DFT results

Calculations on Ga2NAs [P3m1] (+1% biaxial strain in the (0001) plane, other dimensions held) with DFT-PBEsol yield a ρ(300 K) of 44.8 μΩ-cm.

Calculations on IrAlO4 [I41md] with DFT (LDA) yield a formation energy per atom of -2.15 eV atom⁻¹.

Calculations on VRe [Pm-3m] with DFT (LDA) yield a formation energy per atom of -0.35 eV atom⁻¹.

With DFT-HSE06, we obtain for ZrSc3In2Al2 [I4mm] a density of states within about 0.4 eV of the Fermi energy of 0.620 states/eV per atom, a GH of 54.85 GPa, a VRH-averaged elastic modulus E of 134.7 GPa, a highest zone-center phonon frequency of the computed cell of 297.4 1/cm, an enthalpy of mixing ΔH_mix from the P4/mmm end members Zr2InAl and Sc2InAl of 10.91 meV atom⁻¹ and a ν (Hill average) of 0.228.